Computed values

Formula, Space group, Functional, Result
B₄Mo₃Ti₃, Amm2, r²SCAN, density ρ 6.94 g/cm3; formation energy with respect to competing phases 8 meV/atom; E_coh per atom 6.29 eV per atom; electronic DOS g(E_F) 0.27 per eV per atom
Ga₃O₇SmSr, Cmm2, r²SCAN, bulk modulus B_0 108 GPa
GaHgSbTe, R3m, r2SCAN+rVV10, V/N 31.4 Å^3/atom
CaP₂Sr₂, Cmc2₁, "AMSET without the carriers' screening of phonons (r2SCAN's bands fitted to HSE06's, with spin-orbit coupling)", "polar optical phonon (POP) fraction of intrinsic electron scattering at 600 K 97 %; thermoelectric power factor (PF) anisotropy ratio, best/worst axis, with electron doping optimised for the best axis (AMSET, T = 600 K) 16.4; peak n-type thermoelectric power factor S²σ at 600 K along the most favorable axis, from AMSET 5.7 μW/(cm K²); n-type electrical conductivity from AMSET at a carrier density of 10¹⁹ cm⁻³ and T = 600 K 22 S/cm; electron drift mobility μ computed using AMSET at a carrier density of 10¹⁹ cm⁻³ and 600 K 14 cm²/Vs"
BiCa₂Pd₂ (001), Immm, r²SCAN, vacuum work function 1.84 eV
Ag₂NdSi₂ (110), I4/mmm, r²SCAN, vacuum work function 3.91 eV
GaLiPo₂, I4̄2d, r2SCAN+rVV10, V/N 32.4 Å^3/atom
C40 Si₂Ti (213̄1), P6₂22, r²SCAN, surface formation energy 1.86 J/m^2